Calculated properties

- Rh [Fm-3m], free-standing 1.76 nm thick (111) film, 8 atomic layers, with 8 F atoms/nm² adsorbed in an ordered layer on the top face, 300 K, current along [10-1]: PBEsol on rescaled r2SCAN geometries (remark: not checked against measurements; for the clean film: the relaxation wasn't fully converged; for the clean film: functionals differ widely on its moments) ballistic conductance normalised by that of the bare film for the same transport direction 0.891